compound, symmetry, case, functional, remark, result
Ti2VCN2, I4/mmm, -, GGA-PBEsol, -, density of states N(E) averaged over approximately EF ± 0.4 eV 0.420 states/eV per atom
Ni2IrHf5, Fmmm, -, HSE, -, density of states N(E) averaged over approximately EF ± 0.4 eV 0.689 states/eV per atom
V2TiHf2S10, P-3m1, "neutral Va_S center (site 2 of 5), 45 atoms/cell", r²SCAN, -, density of states N(E) averaged over approximately EF ± 0.4 eV 0.376 states/eV per atom; spin polarisation near the Fermi level 84.74 %; total spin moment ms of the cell 8.001 Bohr magnetons; maximum atom-resolved spin moment 1.251 Bohr magnetons
Ru3ZrC, Pm-3m, "Ta_Zr center, site fraction 1/8", HSE, -, density of states N(E) averaged over approximately EF ± 0.4 eV 0.217 states/eV per atom
SnInAu, F-43m, -, optB88-vdW, doubtful, density of states N(E) averaged over approximately EF ± 0.4 eV 0.352 states/eV per atom
Cr2B, I4/mcm, -, HSE, -, density of states N(E) averaged over approximately EF ± 0.4 eV 0.440 states/eV per atom
Ti2Hf3Se8Te2, Cm, -, r²SCAN, -, density of states N(E) averaged over approximately EF ± 0.4 eV 0.260 states/eV per atom
AuNi3O, Pm-3m, "N_O center, site fraction 1/7", SOGGA, -, density of states N(E) averaged over approximately EF ± 0.4 eV 1.342 states/eV per atom
BaSrMg2Si2, P4mm, "neutral Si vacancy (site 2 of 2), 24-atom cell", GGA-PBEsol, -, density of states N(E) averaged over approximately EF ± 0.4 eV 0.410 states/eV per atom
SrCaCuGe2Si, Fmmm, "neutral Ge interstitial, 24-atom cell", GGA-PBEsol, -, density of states N(E) averaged over approximately EF ± 0.4 eV 0.298 states/eV per atom
CrNi6Sn, P4/mmm, -, GGA-PBEsol, -, density of states N(E) averaged over approximately EF ± 0.4 eV 1.013 states/eV per atom; spin polarisation near the Fermi level 40.51 %; maximum atom-resolved spin moment 1.636 Bohr magnetons
SnZnHf4N2, P-6m2, "S_N center, site fraction 1/8", BLYP, -, density of states N(E) averaged over approximately EF ± 0.4 eV 0.385 states/eV per atom